We ran ωB97M-V//ωB97X-D3(BJ) on SnF2⁻ formation by electron attachment to gas-phase SnOF2 with loss of a neutral oxygen atom (remark: not checked against measurements) and found that its thermochemical threshold energy at 0 K is 0.74 eV.
When the process FeI2(CO)4(g) + e⁻ → FeI(CO)4(g) + I⁺(g) + 2e⁻ is calculated with PBE0-D3(BJ)//ωB97X-D3(BJ) (remark: not checked against measurements; includes a large, rough spin-orbit shift), the thermochemical threshold energy at 0 K is 11.95 eV.
We ran r2SCAN-D4//ωB97X-D3(BJ) on the EI fragmentation Ir(SiH3)(CO) + e⁻ → [CO]⁺ + Ir(SiH3) + 2e⁻ (gas phase) (remark: not checked against measurements; includes a large, rough spin-orbit shift) and found that its thermochemical threshold energy at 0 K is 16.68 eV.
We ran ωB97M-V//ωB97X-D3(BJ) on the gas-phase dissociative ionization e⁻ + SeMe(vinyl) → Se(vinyl) + CH3⁺ + 2 e⁻ (remark: not checked against measurements) and found that its thermochemical threshold energy at 0 K is 12.31 eV.
When the gas-phase dissociative electron attachment e⁻ + Ta(O)Me3 → Ta(O)Me2 + CH3⁻ is calculated with r2SCAN-D4//ωB97X-D3(BJ) (remark: not checked against measurements), the thermochemical threshold energy at 0 K is 3.46 eV.
We ran ωB97M-V//ωB97X-D3(BJ) on the reaction SiFBrI2(g) + e⁻ → SiFI2(g) + Br⁻(g) (remark: not checked against measurements) and found that its thermochemical threshold energy at 0 K is 0.55 eV.
When the gas-phase ion-pair formation e⁻ + InH(OH)2 → InH(OH)⁺ + OH⁻ + e⁻ is calculated with ωB97M-V//ωB97X-D3(BJ) (remark: not checked against measurements), the thermochemical threshold energy at 0 K is 9.13 eV.
We ran ωB97M-V//ωB97X-D3(BJ) on dissociative electron attachment to gas-phase TiCl3(NC4H8) producing TiCl3⁻ and NC4H8 (ligand: pyrrolidino) (remark: not checked against measurements) and found that its thermochemical threshold energy at 0 K is 0.72 eV.